Within r2SCAN+rVV10, A15 V$_{3}$Au (Pm$\bar{3}$n, No. 223) is found to have a DOS near E$_{F}$ (about ±0.2 eV) of 1.599 states/eV per atom.

C15 ZrZn$_{2}$ was studied in DFT (PBEsol), where its DOS near E$_{F}$ (about ±0.2 eV) equals 1.234 states/eV per atom, its ħω_p (directional average) equals 4.048 eV and its (ρλ)_avg over directions equals 9.692 10⁻¹⁶ Ω m².

Within DFT (r2SCAN), W3Nb (Pm-3m) is found to have a DOS near E$_{F}$ (about ±0.2 eV) of 1.396 states/eV per atom and a mean magnitude of the group velocity on the Fermi surface of 3.514 10⁵ m/s.

Within DFT (PBE), AlB2-type ScB2 (P6/mmm) is found to have a DOS near E$_{F}$ (about ±0.2 eV) of 0.311 states/eV per atom and a mean magnitude of the group velocity on the Fermi surface of 5.974 10⁵ m/s.

Within MS2, HfAg$_{2}$In (Fm$\bar{3}$m, No. 225) is found to have a DOS near E$_{F}$ (about ±0.2 eV) of 0.343 states/eV per atom and a mean magnitude of the group velocity on the Fermi surface of 7.180 10⁵ m/s.

ZrRuN (P4/nmm, No. 129) (cell parameters taken from ZrWN) was studied in DFT (PBEsol), where its DOS near E$_{F}$ (about ±0.2 eV) equals 0.884 states/eV per atom, its degree of spin polarisation around E$_{F}$ equals 12.10 %, its largest on-site spin moment equals 0.320 μ_B, its ħω_p (directional average) equals 4.846 eV, its in-plane Drude plasma frequency equals 5.787 eV and its ħω_p,c equals 1.869 eV.

L12 Pt3In (Pm-3m) was studied in PW91, where its DOS near E$_{F}$ (about ±0.2 eV) equals 0.749 states/eV per atom and its mean magnitude of the group velocity on the Fermi surface equals 3.971 10⁵ m/s.

Within DFT (PBE), L12 ScAl3 (Pm-3m) (at 10 GPa) is found to have a DOS near E$_{F}$ (about ±0.2 eV) of 0.284 states/eV per atom and a mean magnitude of the group velocity on the Fermi surface of 8.190 10⁵ m/s.

rocksalt YS was studied in DFT (PBE), where its DOS near E$_{F}$ (about ±0.2 eV) equals 0.460 states/eV per atom, its mean magnitude of the group velocity on the Fermi surface equals 8.638 10⁵ m/s, its ħω_p (directional average) equals 6.729 eV and its (ρλ)_avg over directions equals 10.07 10⁻¹⁶ Ω m².

Within DFT (PBEsol), TiMo$_{3}$ (P2/m, No. 10) (cell parameters taken from WMo$_{3}$) is found to have a DOS near E$_{F}$ (about ±0.2 eV) of 0.838 states/eV per atom, a mean magnitude of the group velocity on the Fermi surface of 4.381 10⁵ m/s, a ħω_p (directional average) of 6.475 eV and a (ρλ)_avg over directions of 7.255 10⁻¹⁶ Ω m².

Within DFT (r2SCAN), RhAl$_{3}$ (Pm$\bar{3}$m, No. 221) is found to have a DOS near E$_{F}$ (about ±0.2 eV) of 0.280 states/eV per atom, a shear modulus (VRH average) of 61.10 GPa, a Young's modulus (Voigt–Reuss–Hill average) of 161.8 GPa, a single-crystal elastic constant C11 of 225.7 GPa, a single-crystal elastic constant C12 of 116.3 GPa and a single-crystal elastic constant C44 of 65.77 GPa.

Within DFT (PBEsol), TiZr$_{2}$N$_{3}$ (I4/mmm, No. 139) is found to have a DOS near E$_{F}$ (about ±0.2 eV) of 0.369 states/eV per atom, a ħω_p (directional average) of 7.237 eV, an in-plane Drude plasma frequency of 7.861 eV, a ħω_p,c of 5.792 eV, a (ρλ)_avg over directions of 7.451 10⁻¹⁶ Ω m² and a ρλ figure of merit for basal-plane transport of 6.543 10⁻¹⁶ Ω m².

AlZrCN (R3m) was studied in DFT (PBEsol), where its DOS near E$_{F}$ (about ±0.2 eV) equals 0.057 states/eV per atom, its shear modulus (VRH average) equals 102.3 GPa, its Young's modulus (Voigt–Reuss–Hill average) equals 266.6 GPa, its single-crystal elastic constant C11 equals 452.1 GPa, its single-crystal elastic constant C12 equals 133.8 GPa and its single-crystal elastic constant C13 equals 101.0 GPa.

Within DFT (PBEsol), alpha-Ca (under 1.5 GPa pressure) (remark: doubtful: the average over energy may be far from the value at the Fermi level itself, and can even change the other way) is found to have a DOS near E$_{F}$ (about ±0.2 eV) of 1.224 states/eV per atom.

Within PBE+SOC, bcc Rb (under 6 GPa pressure) is found to have a DOS near E$_{F}$ (about ±0.2 eV) of 0.932 states/eV per atom and a mean magnitude of the group velocity on the Fermi surface of 5.507 10⁵ m/s.

Within DFT-LDA, W (P6/mmm, No. 191) is found to have a DOS near E$_{F}$ (about ±0.2 eV) of 1.279 states/eV per atom and a mean magnitude of the group velocity on the Fermi surface of 3.865 10⁵ m/s.

antiperovskite CdCNi$_{3}$ (Pm$\bar{3}$m, No. 221) was studied in DFT (PBE), where its DOS near E$_{F}$ (about ±0.2 eV) equals 0.834 states/eV per atom.

Zr$_{2}$NbCN$_{2}$ (I4mm, No. 107) was studied in AM05, where its DOS near E$_{F}$ (about ±0.2 eV) equals 0.300 states/eV per atom.

Ti$_{2}$CAl MAX phase (P6$_{3}$/mmc, No. 194) was studied in DFT (PBEsol), where its DOS near E$_{F}$ (about ±0.2 eV) equals 0.333 states/eV per atom.

Within DFT (PBEsol), bcc Ba (under 3 GPa pressure) (remark: doubtful) is found to have a DOS near E$_{F}$ (about ±0.2 eV) of 1.114 states/eV per atom.

beta-W-type Nb$_{3}$In was studied in r2SCAN+SOC, where its DOS near E$_{F}$ (about ±0.2 eV) equals 1.473 states/eV per atom.

Within RPBE, anti-CdI2-type Ta$_{2}$C (ε$_{biax}$ = -1.2% in the (0001) plane) is found to have a DOS near E$_{F}$ (about ±0.2 eV) of 0.235 states/eV per atom, a strain energy of 7.243 meV/atom and a mean in-plane stress (negative in compression) of -6.737 GPa.

HfRuPdSi$_{2}$ (I$\bar{4}$m2, No. 119) was studied in DFT (PBE), where its DOS near E$_{F}$ (about ±0.2 eV) equals 0.411 states/eV per atom.

hcp Y (P63/mmc) was studied in optB88-vdW, where its DOS near E$_{F}$ (about ±0.2 eV) equals 2.010 states/eV per atom and its mean magnitude of the group velocity on the Fermi surface equals 2.670 10⁵ m/s.